Computed values

PbP$_7$ (P2$_1$/c) by DFT-r2SCAN → bulk modulus K 34 GPa
CaRhTeO$_6$ (P312) by DFT-r2SCAN → bulk modulus K 112 GPa
CaCrTeO$_6$ (P-31c) by DFT-r2SCAN → bulk modulus K 113 GPa
Zr2AgC (Cmcm) by DFT-r2SCAN → bulk modulus K 136 GPa
Ni$_2$InSn (Pmm2) by DFT-r2SCAN → bulk modulus K 123 GPa
Na$_2$(HPO$_3$F)$_2$·5H$_2$O (C2/c) by r²SCAN+rVV10 → bulk modulus K 24 GPa
Fr2LiIr(CN)6 (Fm-3m) by DFT-r2SCAN → bulk modulus K 28 GPa
La$_6$Sn$_3$O$_2$ (I4/mmm) by DFT-r2SCAN → bulk modulus K 62 GPa